Simulation summary

formula; space group; case; functional; mean distance to the nearest neighbour [Å]; mean distance from the As site to its 6 nearest neighbours [Å]
AsNi₂GaO₆; R3, #146; cell parameters taken from SbNi₂GaO₆; r2SCAN meta-GGA; 1.917; 1.901